Simulation summary

Compound  System  Theory  Remark  Total electron ionization cross section at 100 eV [Å²]  Total electron ionization cross section at 200 eV [Å²]  Total electron ionization cross section at 500 eV [Å²]  Total electron ionization cross section at 1000 eV [Å²]
gaseous Mo(tBu)F5  name: (tert-butyl)pentafluoromolybdenum  binary-encounter-Bethe (BEB) theory on G0W0 levels//ωB97X-D3(BJ)  not checked against measurements  20.9  18.1  11.4  7.12
gaseous TaMeCl4  name: tetrachloro(methyl)tantalum  binary-encounter-Bethe (BEB) theory on G0W0 levels//ωB97X-D3(BJ)  not checked against measurements  20.4  15.8  9.05  5.43
gaseous ClO2  name: chlorine dioxide  binary-encounter-Bethe (BEB) theory on G0W0 levels//ωB97X-D3(BJ)  not checked against measurements  5.87  5.03  3.13  1.94
gaseous AlMe2(vinyl)  name: dimethyl(vinyl)aluminium  binary-encounter-Bethe (BEB) theory on G0W0 levels//ωB97X-D3(BJ)  not checked against measurements  14.5  11.1  6.34  3.80
gaseous SnCl2I2  name: dichlorodiiodotin  binary-encounter-Bethe (BEB) theory on G0W0 levels//ωB97X-D3(BJ)  not checked against measurements  19.0  14.0  7.73  4.57
gaseous CrO2H(OiPr)  name: hydrido(isopropoxo)dioxochromium  binary-encounter-Bethe (BEB) theory on G0W0 levels//ωB97X-D3(BJ)  not checked against measurements  16.4  13.9  8.56  5.30
gaseous YCl3(OH2)  name: aquatrichloroyttrium  binary-encounter-Bethe (BEB) theory on G0W0 levels//ωB97X-D3(BJ)  not checked against measurements  16.6  12.9  7.44  4.48
gaseous LaCl2(OSiMe3)  name: dichloro(trimethylsiloxo)lanthanum  binary-encounter-Bethe (BEB) theory on G0W0 levels//ωB97X-D3(BJ)  not checked against measurements  26.0  20.2  11.6  7.00